Simulation summary

r²SCAN run on triclinic MnNi₆Ir₂ [P-1, No. 2] finished: bulk modulus = 219 GPa